Calculated properties

As₃BiNa₄Rb₈ (Imm2); r2SCAN meta-GGA; polycrystalline transverse sound velocity: 1.607 km s⁻¹; Debye temperature (elastic): 158.2 K
MgTiNi (P4/nmm), (100) surface, 6.0 Å film; GGA-PBEsol; electron work function: 3.8 eV